compound & system & functional & length of the Pt–H bond [Å] & min. Pt-Pt bond distance [Å] & longest Pt-Pt bond distance [Å] \\
\hline
adsorbate-free Pt (111) facet & surface Pt atom (bonded to H and 9 Pt; level with the adsorbate-free surface's top heavy atom; one of 3 alike) beside adsorbed atomic H, areal coverage of 0.94 per square nanometer & r2SCAN+rVV10 & 1.85 & 2.74 & 2.85 \\